{"compound": "Si: the Si(001) surface with 4 O and 1 H added, structure 0ab380", "method": "PBEsol", "net change in energy since the start [eV]": 1.17}